| compound | symmetry | system | experimental value | method | remark | surface formation energy [J/m²] |
|---|---|---|---|---|---|---|
| tetragonal Al₂RhIr | P4/mmm | (110) surface, slab thickness = 4.2 Å | - | DFT-LDA | doubtful: it includes the strain energy of another functional's geometry | 2.47 |
| tetragonal TiHf₃C₂N₂ | P4mm | (110) surface, slab thickness = 6.8 Å | - | vdW-DF-C09 | doubtful: it includes the strain energy of another functional's geometry | 2.02 |
| tetragonal ZrSiSe | P4/nmm | (001) surface, slab thickness = 16.7 Å | - | DFT (PBEsol) | - | 0.29 |
| B1 AlN | - | (110) surface, slab thickness = 4.3 Å | - | PBE+D3(BJ) | doubtful: it includes the strain energy of another functional's geometry | 4.05 |
| rhombohedral NdKO₂ | R3̄m | (112̄0) surface, slab thickness = 3.6 Å | - | MACE-MPA-0 (machine-learned potential) | - | 0.76 |
| Mo2CSi | Pmn21 | (100) surface, 8.9 Å film | - | DFT (PBEsol) | - | 2.94 |
| rhombohedral ZnHgS₂ | R3m | (112̄0) surface, slab thickness = 4.0 Å | - | AM05 | - | 0.29 |
| α-Rh₂O₃ | - | (0001) surface, slab thickness = 4.7 Å | - | DFT (PBE) | - | 1.11 |
| zincblende InP | F4̄3m | (110) surface, slab thickness = 8.4 Å | surface energy = 0.86 J/m² (single crystal, (110) face, indentation bend fracture) | CHGNet 0.3.0 (machine-learned potential) | - | 0.20 |
| orthorhombic MoW₄ | Fmmm | (010) surface, slab thickness = 8.9 Å | - | optB88-vdW | doubtful: it includes the strain energy of another functional's geometry | 3.40 |
| orthorhombic InS | - | (010) surface, slab thickness = 21.4 Å | - | r2SCAN meta-GGA | - | 0.97 |
| TiPdSi2 | Pmn21 | (100) surface, 7.8 Å film | - | DFT (PBE) | - | 1.11 |
| alpha-Al | - | (311) surface, slab thickness = 10.9 Å | Al (Fm-3m): mean surface energy = 1.14 J/m² (at 23-32% of melting temperature, possibly oxidized surface, void annealing) | WC | doubtful: it includes the strain energy of another functional's geometry | 1.10 |
| orthorhombic VTiO₄ | Cmmm | (010) surface, slab thickness = 6.5 Å | - | PET-OMat-S (machine-learned potential) | - | 0.36 |
| orthorhombic ZrO₂ | Pca2₁ | (100) surface, slab thickness = 13.3 Å | ZrO2 (monoclinic, P21/c): mean surface energy = 1.9 J/m² (surface enthalpy, derived from calorimetric data) | r2SCAN meta-GGA | doubtful: it includes the strain energy of another functional's geometry | 1.49 |
| α-Zr | P6₃/mmc | (0001) surface, slab thickness = 7.8 Å | Zr (α (hcp), P63/mmc): mean surface energy = 1.9 J/m² | revPBE | - | 1.54 |
| monoclinic Ti₂SiGe₃ | C2 | (100) surface, slab thickness = 4.3 Å | - | PW91 | doubtful: it includes the strain energy of another functional's geometry | 1.14 |
| vacancy-ordered double perovskite ZrCs₂I₆ | - | (111) surface, slab thickness = 13.3 Å | - | DFT (PBE) | doubtful: it includes the strain energy of another functional's geometry | 0.03 |
| tetragonal Be₄CdSe₅ | I4̄m2 | (100) surface, slab thickness = 7.4 Å | - | MACE-MPA-0+D3(BJ) (machine-learned potential) | - | 0.61 |
| tetragonal NaC | I4₁/acd | (110) surface, slab thickness = 9.5 Å | - | PET-OMAD-S (machine-learned potential) | - | 0.44 |
| rhombohedral AlGaP₂ | R3m | (112̄0) surface, slab thickness = 3.9 Å | - | DFT (PBEsol) | - | 0.76 |
| orthorhombic AlIn₂As₂Sb | Imm2 | (010) surface, slab thickness = 4.3 Å | - | SevenNet-0 (machine-learned potential) | - | 0.35 |
| zinc-blende ZnSe | F-43m | (110) surface, 10.1 Å film | surface energy = 0.6 J/m² ((110) face, fracture energy, fracture experiments) | PET-OMat-S (machine-learned potential) | - | 0.31 |
| CsMn2P2 | I4/mmm | (101) surface, 11.1 Å film | - | DFT-LDA | doubtful: it includes the strain energy of another functional's geometry | 1.03 |
| tetragonal InSc₃N₄ | I4/mmm | (100) surface, slab thickness = 4.5 Å | - | DFT (PBEsol) | - | 1.13 |
| TaN | P-62m | (10-10) surface, 7.5 Å film | - | DFT (PBEsol) | - | 3.00 |
| chalcopyrite LiInTe2 | I-42d | (110) surface, 6.9 Å film | - | DFT (PBE) | - | 0.29 |
| orthorhombic ZnGeN2 | Pna21 | (100) surface, 5.5 Å film | - | optB88-vdW | doubtful: it includes the strain energy of another functional's geometry | 1.62 |
| Zr2PtNi | P21/m | (010) surface, 6.3 Å film | - | MACE-MPA-0 (machine-learned potential) | - | 1.70 |
| orthorhombic PdSi | - | (001) surface, slab thickness = 12.3 Å | - | DFT (PBE) | - | 1.52 |
| CuPt-ordered GaInSb₂ | R3m | (112̄0) surface, slab thickness = 6.7 Å | - | DFT (PBEsol) | - | 0.50 |
| orthorhombic InSc₂N₃ | Immm | (010) surface, slab thickness = 6.9 Å | - | r2SCAN meta-GGA | - | 1.18 |